Calculated properties

Formula; Symmetry; System; Theory; Remark; Result
Tl dissolved interstitially in amorphous silicon nitride SiN:H with 20% H; -; E_F at midgap; r2SCAN; "not checked against measurements; the glass is a bond-switching model; the guest binds to a flaw of the glass in some cells"; thermodynamically stable charge state 1 e
Hf0.5Zr0.5O2:La,F (P21/c monoclinic) with 6.25% cation-site La and 3.12% anion-site F; -; fully relaxed, single Hf15Zr15La2O62F2 SQS; PBEsol; -; "direction-averaged clamped-strain static permittivity 20.1; ε_min^S (static, smallest principal value) 16.8; middle eigenvalue of the static dielectric tensor at fixed strain 20.7; largest eigenvalue of the static dielectric tensor at fixed strain 22.9"
the gas-phase dissociative ionization e⁻ + NH2Br → NH2⁺ + Br + 2 e⁻; -; -; CCSD(T)//ωB97X-D3(BJ); not checked against measurements; reaction threshold energy from thermochemistry at 0 K 13.23 eV
ferroelectric orthorhombic HfO2; -; oxygen–hydrogen defect pair (O_i–H_i), charge 0, spin 1/2, about C1 symmetry, nucleus: O with 2 O at 2.05 to 2.29 Å and 3 Hf at 2.08 to 2.22 Å, part of the defect and with the most spin; HSE06; "this charge is never the stable one; the electron may be partly the host's own"; "smallest-magnitude principal value of the ¹⁷O hyperfine tensor 35.2 MHz; ¹⁷O principal hyperfine coupling constant (middle by magnitude) 36.0 MHz; ¹⁷O principal hyperfine coupling constant (largest in magnitude) -235 MHz; core-polarisation term of the isotropic ¹⁷O HFCC 77.7 MHz"
*CH3C(C)CH2 → *CH2CC + *CH3 on β-Mo2N(001) (Mo/N-terminated); -; -; rev-vdW-DF2; "not checked against measurements; the program warned about an electronic state"; ΔE of reaction with adsorbates at infinite separation 0.01 eV
InGaZnO4 in a low-density amorphous state at 5.24 g/cm³; -; "In atom (bonded to 4 O; to 5 O without the defect; 2.39 Å from the defect) at an O vacancy (charge +2; the missing O was bonded to 2 In and 2 Zn; nearest metals In at 2.4 Å, Zn at 2.4 Å, Zn at 2.5 Å, In at 2.7 Å and Ga at 3.4 Å)"; r2SCAN; "not checked against measurements; a learned potential made the glass; without the cell's charged background, about 0.2 eV higher per unit of positive charge; with the core hole its sign may differ"; "initial-state chemical shift of the In 1s binding energy from its mean in the defect-free film 0.45 eV; change in the atom's initial-state In 1s binding energy on introducing the defect 0.52 eV"
one platinum atom incorporated on the iridium sublattice of IrSi at 0.8 Å below the silicon-terminated (011) face; -; indexed with b < a < c; BEEF-vdW on rescaled rev-vdW-DF2 geometries; the same calculation in rev-vdW-DF2 missed its lab check on pure metals; "Pt_Ir defect formation energy with chemical potentials from solid Pt and solid Ir -0.41 eV; segregation energy relative to the equivalent site 3.5 Å below the surface (negative if this site is favored) -0.25 eV"
polar o-Hf0.5Zr0.5O2 with 6.25% of the cations replaced by Ti; -; (111) film, -2% biaxial strain, Hf15Zr15Ti2O64 SQS cell, single domain, axis 1 = long axis, axis 3 ∥ P (fluorite reference); r2SCAN; not checked against measurements; "e33 -1.79 C/m2; e31 -1.80 C/m2; e32 -1.93 C/m2; e15 -0.31 C/m2; e24 0.78 C/m2"
diamond-cubic Ge; Fd-3m; substitutional sulfur atom, net charge +1, 1 unpaired e⁻, 1E20 defects/cc, free-carrier scattering omitted; r2SCAN + T-matrix and Boltzmann transport; "this method missed its lab check on dopants that give free carriers; leaves out scattering by the defect's spin or reorientation; sensitive to a small gap between the defect's levels"; "average inverse phonon lifetime due to defects at 0.5 THz 0.23 ns⁻¹; average inverse phonon lifetime due to defects at 1 THz 5.1 ns⁻¹; average inverse phonon lifetime due to defects at 1.5 THz 51 ns⁻¹; average inverse phonon lifetime due to defects at 2 THz 83 ns⁻¹; average inverse phonon lifetime due to defects at 3 THz 40 ns⁻¹; average inverse phonon lifetime due to defects at 4 THz 28 ns⁻¹"
hexagonal 2H-MoS2 (P63/mmc) with S sites 2.08% occupied by P (7.7×10²⁰ dopants/cm³); -; non-SOC calculation, bulk layered phase, ordered array of charge-neutral dopants, undoped lattice constants from r2SCAN+rVV10; TASK on r2SCAN+rVV10 geometries; the same calculation in HSE06 missed its lab check; "optical hole mass with E_F shifted rigidly in the undoped host bands to give the same hole count 0.821 mₑ; unscreened plasma energy of the undoped host in the rigid-band approximation at the same hole concentration 1.14 eV"
monoclinic (P21/c) ZrO2 with Ge on 6.25% of the cation sites; -; clamped to the polar phase's (111) plane at +2% biaxial strain, in its own lowest orientation, one quasi-random Zr30Ge2O64 cell; PBEsol; not checked against measurements; "smallest of the three pseudocubic lattice parameters 4.954 angstrom; length of the middle pseudocubic axis 5.145 angstrom; longest pseudocubic lattice constant 5.300 angstrom"
the reaction acac* → CH3CCHC(CH3)O* + O* on Al/Sc-terminated Al3Sc(111); -; acac: acetylacetonate; harmonic transition-state theory on RPBE//rev-vdW-DF2; -; "log10 of the forward rate coefficient in s⁻¹ at 200 °C 5.9; log10 of the forward rate coefficient in s⁻¹ at 300 °C 7.0; log10 of the forward rate coefficient in s⁻¹ at 400 °C 7.8; log10(k_rev/s⁻¹) at 300 °C, per site at unit coverages -4.1"
Si32P4O74 model of phosphosilicate glass with one phosphorus atom per eight silicon atoms; -; reaction P=O + HF → P(F)-OH of one molecule with one P=O bond, one site chosen for a low-lying TS, bond length 1.46 Å, attacked P neighbors: 4 O, double-bond O neighbors: 1 P; PBE0-D3(BJ) on r2SCAN+rVV10 geometries; "the same calculation in r2SCAN+rVV10 missed its lab check on reaction energies; the glass is a bond-switching model"; ΔE_rxn (vs. free molecule + empty glass, negative = favourable) -0.03 eV
amorphous Si2N2O with 1.7 NH2, 3.4 OH and 3.4 NH per nm²; -; reaction GeH4 → GeH3* + H* (with the H going to the surface's N or O, opening one of the surface's Si-N bonds), 1.18 nm² cell; HSE06-D3(BJ)//r2SCAN+rVV10; "not checked against measurements; its edge-sharing tetrahedra may be unusually reactive; one patch of a glass that a learned potential made; the slab has a lower form"; ΔE_r for forming the adsorbed products from the non-interacting reactants -0.26 eV
thermal ALD of TiSi2 on Si-terminated C54-TiSi2(111) from Ti(N(CH3)2)4, then SiH4; -; doses: 10 Pa for 2 s then 100 Pa for 10 s, with 5 s purges; a mean-field microkinetic model on RPBE//rev-vdW-DF2 (worse than guessing on published processes); "this model missed its lab check; growth from the precursor alone may be false; the model has no sink for the precursor's carbon, so any that stays limits growth; saturation is unsure, as dense layers rebuild the surface; no growth of TiSi2; that may be false, as this functional puts deposition too far uphill"; "net Si atom uptake per ALD cycle at 400 °C 0.00 atoms/nm²; net Ti atom uptake per ALD cycle at 400 °C 0.00 atoms/nm²"
freestanding ZrO2 membrane with (201) faces and 3 cation layers, derived from the antipolar orthorhombic Pbca polymorph; -; hkl relative to a 10.1 Å × 5.3 Å × 5.1 Å cell, unpassivated; one-shot HSE06 on r2SCAN+rVV10 orbitals and geometries; "not checked against measurements; the film left that phase as it relaxed, and what it became depends on the search; the k-mesh can miss a band edge"; "E_vac − E_VBM averaged over both surfaces 7.57 eV; average electron affinity (EA) of the top and bottom surfaces 2.13 eV; calculated energy gap (counting any surface states) 5.44 eV"
BN; F-43m; aluminum interstitial defect, N_defect = 1e20 cm^-3, charge state +3, free-carrier scattering omitted; PBEsol (partly with r2SCAN force constants) + T-matrix and Boltzmann transport; "the same calculation in r2SCAN missed its lab check on dopants that give free carriers; the defect's scattering is probably a little low"; κ_lat at 300 K with defect-induced IFC changes alone (defect mass set to zero) 354 W/(m K)
Ca3Cu2Al7; R-3m; r2SCAN structure; HSE06; -; "specific Sharvin conductance, (0001) plane 0.337 ×10¹⁵ S/m²; specific Sharvin conductance, (10-10) plane 0.515 ×10¹⁵ S/m²; specific Sharvin conductance, (11-20) plane 0.527 ×10¹⁵ S/m²; specific Sharvin conductance, (10-11) plane 0.509 ×10¹⁵ S/m²"
AlN (wurtzite), Mg content 16.7% and Si content 16.7% of cation sites; -; zero stress, single Al32Mg8Si8N48 SQS, lowest-energy unconstrained switching path found, 48 f.u. reversed; r2SCAN+rVV10; -; "transition-state cell volume normalized per cation site 21.32 Å³; transition-state c/a ratio 1.609; calculated energy gap (at the transition state) 3.56 eV"
3C-SiC; F-43m; scandium incorporated on the carbon sublattice; HSE06; -; "minimum Sc–Si interatomic distance in charge state +4 2.36 angstrom; off-center distance of the Sc dopant, charge state +4 1.10 angstrom; minimum Sc–Si interatomic distance in charge state +3 2.34 angstrom; off-center distance of the Sc dopant, charge state +3 1.10 angstrom; minimum Sc–C interatomic distance in charge state +2 2.15 angstrom; off-center distance of the Sc dopant, charge state +2 1.32 angstrom"
a shorted capacitor of tetragonal (P4mm) PbTiO3 (001) between Ir(001) electrodes; -; 17 cation planes thick, ending in PbO, fcc Ir strained to fit the film, abrupt single-domain model; PBEsol on r2SCAN+rVV10 geometries; not checked against measurements; out-of-plane electric field E_film (negative if opposed to the polarization P) 0.5 MV/cm
the gas-phase dissociative ionization e⁻ + BCl(NH3) → B(NH3) + Cl⁺ + 2 e⁻; -; -; B2GP-PLYP-D3(BJ)//ωB97X-D3(BJ); not checked against measurements; reaction threshold energy from thermochemistry at 0 K 17.73 eV
(101) surface of α-cristobalite SiO2 with a single-silanol density of 4.9 nm⁻²; -; "Hf atom (in C7H12HfN; bonded to H, N and 5 C, and to O of the surface) of the adsorbed product of the step O-Hf(C5H5)(NMe2)2* + H2 → O-HfH(C5H5)(NMe2)* + HNMe2 (earlier: HfCp(NMe2)3 binds at O-H and loses NMe2 as HNMe2), at a coverage of 0.61/nm²"; r2SCAN ΔSCF on r2SCAN+rVV10 geometries; "not checked against measurements; the product may have lower forms; less sure for a transition metal in a compound"; "hafnium 4f7/2 binding energy minus that of hafnium bonded to 3 nitrogen and 5 carbon atoms in gaseous HfCp(NMe2)3 1.11 eV; initial-state part of the Hf 4f7/2 shift (relative to Hf bonded to 3 N and 5 C in gaseous HfCp(NMe2)3) 1.43 eV; final-state (screening) part of the Hf 4f7/2 shift (relative to Hf bonded to 3 N and 5 C in gaseous HfCp(NMe2)3) -0.32 eV"
tetragonal YC2; I4/mmm; -; PBEsol + Boltzmann transport; the same calculation in r2SCAN missed its lab check; "electrical resistivity due to phonon scattering at 373 K, current along a 20.4 μΩ-cm; ρ_c(373 K), phonon-limited 12.0 μΩ-cm; direction-averaged phonon-limited resistivity at 373 K 16.6 μΩ-cm"